First-principles data

single Sn adatom on freestanding single-layer h-BN with an N-centred tetravacancy (central N and its three neighbours removed)
functional: RPBE on r²SCAN+rVV10 geometries
remark: the same calculation in r2SCAN+rVV10 missed its lab check
binding energy (at its deepest site, against the free atom, positive if bound): 4.92 eV
energy relative to an adatom on the pristine sheet (at its deepest site): -4.88 eV

one W atom on free-standing graphene with a single C vacancy whose 3 rim atoms are replaced by N
functional: rev-vdW-DF2 on r²SCAN+rVV10 geometries
remark: the same calculation in r2SCAN+rVV10 missed its lab check; a lower state that displaces an atom of the sheet isn't counted
binding energy (at its deepest site, against the free atom, positive if bound): 6.49 eV
energy relative to an adatom on the pristine sheet (at its deepest site): -5.81 eV

one Ga atom on free-standing pristine monolayer 1H-TaS2
functional: r²SCAN+rVV10 on rev-vdW-DF2 geometries
remark: this method missed its lab check; noisy, as this method makes the sheet falsely magnetic
binding energy (at its deepest site, against the free atom, positive if bound): 3.06 eV
energy relative to the free atom (at the transition state for passing through): 1.71 eV

one Ru atom on free-standing monolayer 1T-TiS2 with two S vacancies, one in each face and as close as they can be
functional: RPBE on r²SCAN+rVV10 geometries
remark: the same calculation in r2SCAN+rVV10 missed its lab check; includes a lasting relaxation of the sheet; the empty opening is metastable
binding energy (at its deepest site, against the free atom, positive if bound): 4.66 eV
energy relative to the free atom (at the transition state for passing through): -3.71 eV
energy relative to an adatom on the pristine sheet (at its deepest site): -0.25 eV
energy relative to an adatom on the pristine sheet (at the transition state for passing through): 0.69 eV

single Bi atom on free-standing monolayer 1H-MoS2 with one S of the top layer substituted by O
functional: HSE06+rVV10 on r²SCAN+rVV10 geometries
remark: the same calculation in r2SCAN+rVV10 missed its lab check
binding energy (at its deepest site, against the free atom, positive if bound): 0.49 eV
energy relative to the free atom (at the transition state for passing through): 6.12 eV
energy relative to an adatom on the pristine sheet (at its deepest site): -0.12 eV
energy relative to an adatom on the pristine sheet (at the transition state for passing through): 6.49 eV

single Ni atom on freestanding 1H-WS2 monolayer with an S divacancy formed by removing the top and bottom S atoms of one column
functional: r²SCAN+rVV10
remark: this method missed its lab check
binding energy (at its deepest site, against the free atom, positive if bound): 3.97 eV
energy relative to the free atom (at the transition state for passing through): -1.27 eV
energy relative to bulk Ni (at its deepest site): 0.87 eV
energy relative to bulk Ni (at the transition state for passing through): 3.58 eV
energy relative to an adatom on the pristine sheet (at its deepest site): -0.98 eV
energy relative to an adatom on the pristine sheet (at the transition state for passing through): 1.72 eV

Cu [No. 225], pair of carbon and hydrogen interstitials, supercell: 108 sites, separation: 4.38 Å, shared host neighbors: none, Cu neighbors: 6 for C, 6 for H
functional: r²SCAN
remark: not checked against measurements
binding energy (positive if they attract): 0.007 eV

single Pt atom on free-standing monolayer 1H-WSe2 with one Se of the top layer substituted by O
functional: r²SCAN+rVV10
remark: this method missed its lab check
binding energy (at its deepest site, against the free atom, positive if bound): 2.70 eV
energy relative to the free atom (at the transition state for passing through): -0.23 eV
energy relative to bulk Pt (at its deepest site): 3.41 eV
energy relative to bulk Pt (at the transition state for passing through): 5.88 eV
energy relative to an adatom on the pristine sheet (at its deepest site): -0.01 eV
energy relative to an adatom on the pristine sheet (at the transition state for passing through): 2.46 eV

one Zn atom on free-standing graphene with a four-atom hole (one C and its three neighbours)
functional: rev-vdW-DF2 on r²SCAN+rVV10 geometries
remark: the same calculation in r2SCAN+rVV10 missed its lab check
binding energy (at its deepest site, against the free atom, positive if bound): 0.13 eV
energy relative to an adatom on the pristine sheet (at its deepest site): 0.00 eV

Sb adatom on free-standing 1L 1H-WS2 with one V_W point defect
functional: rev-vdW-DF2 on r²SCAN+rVV10 geometries
remark: the same calculation in r2SCAN+rVV10 missed its lab check
binding energy (at its deepest site, against the free atom, positive if bound): 3.64 eV
energy relative to the free atom (at the transition state for passing through): -1.36 eV
energy relative to an adatom on the pristine sheet (at its deepest site): -3.35 eV
energy relative to an adatom on the pristine sheet (at the transition state for passing through): -1.07 eV

one Y atom on unsupported monolayer 1H-MoS2 with a 21.8° tilt boundary of pentagon-heptagon pairs, Mo-Mo bonded
functional: RPBE on r²SCAN+rVV10 geometries
remark: the same calculation in r2SCAN+rVV10 missed its lab check
binding energy (at its deepest site, against the free atom, positive if bound): 5.44 eV
energy relative to the free atom (at the transition state for passing through): -1.11 eV
energy relative to an adatom on the pristine sheet (at its deepest site): -3.64 eV
energy relative to an adatom on the pristine sheet (at the transition state for passing through): 0.68 eV

one Hf adatom on free-standing monolayer h-BN with a four-atom hole (one N and its three neighbours) whose 6 rim atoms each carry one H
functional: r²SCAN+rVV10
remark: this method missed its lab check; a lower state that displaces an atom of the sheet isn't counted
binding energy (at its deepest site, against the free atom, positive if bound): 0.97 eV
energy relative to bulk Hf (at its deepest site): 5.71 eV
energy relative to an adatom on the pristine sheet (at its deepest site): -0.11 eV

Al [No. 225], Mo_Al-N_i pair, 108-site supercell, pair separation 4.29 Å, 1 common host neighbor, N coordinated by 4 Al
functional: r²SCAN
remark: not checked against measurements; the interaction reaches far, so further shells and periodic images may matter; may not be converged with the k-mesh
binding energy (positive if they attract): 0.112 eV

single Cs atom on bicrystalline freestanding monolayer h-BN, 21.8° tilt boundary, 5-7 ring structure with B-B bonds
functional: r²SCAN+rVV10
remark: this method missed its lab check
binding energy (at its deepest site, against the free atom, positive if bound): 0.81 eV
energy relative to the free atom (at the transition state for passing through): 9.07 eV
energy relative to bulk Cs (at its deepest site): -0.03 eV
energy relative to bulk Cs (at the transition state for passing through): 9.85 eV
energy relative to an adatom on the pristine sheet (at its deepest site): -0.53 eV
energy relative to an adatom on the pristine sheet (at the transition state for passing through): 9.35 eV

single zinc adatom on an unsupported perfect monolayer of h-BN
functional: r²SCAN+rVV10
remark: this method missed its lab check
binding energy (at its deepest site, against the free atom, positive if bound): 0.14 eV
energy relative to the free atom (at the transition state for passing through): 7.45 eV
energy relative to bulk Zn (at its deepest site): 1.54 eV
energy relative to bulk Zn (at the transition state for passing through): 9.14 eV

free-standing h-BN monolayer with one six-membered ring removed, plus one Rh adatom
functional: RPBE on r²SCAN+rVV10 geometries
remark: the same calculation in r2SCAN+rVV10 missed its lab check
binding energy (at its deepest site, against the free atom, positive if bound): 5.73 eV
energy relative to an adatom on the pristine sheet (at its deepest site): -5.13 eV